First-principles data

| compound | symmetry | case | method | remark | result |
|---|---|---|---|---|---|
| AgAu | R-3m | - | PBEsol | - | density of states within about 0.4 eV of the Fermi level 0.285 states/eV per atom |
| scandium indium nitride Sc₅InN₆ | P2/m | neutral In-on-Sc antisite defect (site 2 of 3), 24-atom host supercell, chemical potentials taken from the elemental phases | PET-OMat-S (machine-learned potential) | - | formation energy 4.63 eV |
| Ag3AsS3 | R3c | Si substituting for As, 25% Si | r2SCAN+D3(BJ) | - | net spin moment of the cell 1 μB; largest spin moment on one atom 0.239 μB |
| Pb₂FeTaO₆ (lead ferrotantalate) | Fm-3m | - | PBEsol | not the ground state | volume 12.7 Å³ per atom |
| CrB-type BaPb | Cmcm | - | AM05 | - | volume 40.6 Å³ per atom |
| scandium indium nitride Sc₃InN₄ | I4/mmm | neutral Sc vacancy (site 1 of 2), 32-atom host supercell, chemical potentials taken from the elemental phases | r²SCAN | doubtful: it includes the strain energy of another functional's geometry | formation energy 9.82 eV |
| CdIn₂O₄ (cadmium indium oxide) | I4₁/amd | Ga substitutional on Cd, sublattice concentration 1/4 | MACE-MPA-0 (machine-learned potential) | - | substitution energy -0.67 eV |
| Co₃Au intermetallic | Pm-3m | - | MACE-MPA-0 (machine-learned potential) | - | transverse speed of sound in a polycrystal 2.616 km/s; elastic Debye temperature 373.0 K |
| KNaTe | Pnma | - | HSE06@PBE | - | computed band gap 2.68 eV |
| tungsten molybdenum oxide WMoO₆ | P4cc | F substitutional on O (next to 1 W), sublattice concentration 1/24 | rSCAN | - | computed widest gap near the Fermi level 0.956 eV; computed gap between filled and empty levels 0.000 eV |
| PdSe | P63/mmc | (11-20) surface, 5.7 Å film | PBEsol | - | surface energy 0.63 J/m² |
| indium gallium arsenide InGa₂As₃ | P3m1 | (11-20) slab, d_slab = 8.4 Å | PBE | - | electron affinity 3.97 eV |